First-principles data

Calculations on the initial uptake of dichlorobis(cyclopentadienyl)hafnium after the inhibitor (dimethylamino)trimethylsilane (100 Pa; a layer with a one-molecule gap in each cell wherever it stays) on clean Cu(111) compared with amorphous HfO2 with an OH density of 6.7 nm⁻² (partial pressure of the precursor: 10 Pa) with transition-state theory on rev-vdW-DF2//r2SCAN+rVV10 (no better than guessing on published processes) (remark: this method missed its lab check on sticking probabilities; first steps on ideal surfaces, not a film's selectivity; one patch of a glass that a learned potential made; the limits are for a further step that takes 1 s or no time; this approach missed its lab check on selectivity; uptake on Cu(111) may be too high; uptake on HfO2 is rough) yield a lower estimate of log10 of the relative uptake rate, Cu(111) vs. HfO2, at T = 150 °C of 2.5, a lower estimate of log10 of the relative uptake rate, Cu(111) vs. HfO2, at T = 250 °C of 0.4, an upper limit of the log10 uptake-rate ratio Cu(111)/HfO2 at 150 °C of 9.4 and an upper limit of the log10 uptake-rate ratio Cu(111)/HfO2 at 250 °C of 7.5.